{"compound": "Y2PbTe4", "space_group": "C2/m", "system": "(001) surface, 13.6 Å film", "method": "BEEF-vdW", "calculated smallest direct gap [eV]": 0.720}
{"compound": "BaBiO₆Rh(11-20) slab", "space_group": "P312", "system": "film thickness 5.4 Å", "method": "BEEF-vdW", "electron affinity [eV]": 5.9}
{"compound": "CdHgSe₃Zn", "space_group": "P1", "system": "In at the Hg position (site 2 of 2), sublattice concentration 1/4", "method": "DFT-HSE06", "calculated widest gap near the Fermi level [eV]": 0.831, "calculated gap between filled and empty levels [eV]": 0.000}
{"compound": "SiSe2", "space_group": "P-4m2", "system": "sheet, 1 layer", "method": "LDA (VWN)", "mean electron mass [electron masses]": 0.24}
{"compound": "CoMoP₂(10-10) slab", "space_group": "P6₃/mmc", "system": "film thickness 14.2 Å", "method": "DFT-r2SCAN", "mean distance to the nearest neighbour [Å]": 2.272, "distance between the film's outermost nuclei [Å]": 13.28, "shortest distance between two atoms [Å]": 2.149}
{"compound": "BrCl₃H₂LiRb", "space_group": "P1", "method": "DFT-HSE06", "energy of formation [eV per atom]": -1.2}
{"compound": "Al₆As₄GaP₃", "space_group": "P-1", "system": "neutral Ga-on-As antisite (next to 4 Al and 2 Ga), 28-atom supercell, elemental reference states", "method": "MACE-MPA-0 (machine-learned potential)", "defect formation energy [eV]": 0.5}
{"compound": "LiNbO3-type lithium tantalate", "system": "Hf at the Li position, sublattice concentration 1/8", "method": "DFT-HSE06", "calculated widest gap near the Fermi level [eV]": 4.315, "calculated gap between filled and empty levels [eV]": 0.000, "lab value": "undoped LiTaO3 (R3c): band gap = 4.7 eV"}
{"compound": "Hf2TaZr3GaBi2", "space_group": "Amm2", "method": "DFT-r2SCAN", "volume [Å³ per atom]": 22}
{"compound": "AsIn₅N₂Sb₂(010) slab", "space_group": "Cm", "system": "film thickness 4.0 Å", "method": "N12", "remark": "doubtful: it includes the strain energy of another functional's geometry", "surface energy [J/m²]": 0.2}
{"compound": "Al2CO", "space_group": "I-42d", "system": "N substituting for O, 1 in 8", "method": "DFT (LDA)", "calculated widest gap near the Fermi level [eV]": 1.886, "calculated gap between filled and empty levels [eV]": 0.000}
{"compound": "WFePd6", "space_group": "P4/mmm", "system": "neutral Pd vacancy (next to 4 Fe and 8 Pd), 32-atom cell, from the pure elements", "method": "PET-OMat-S (machine-learned potential)", "defect formation energy [eV]": 1.9}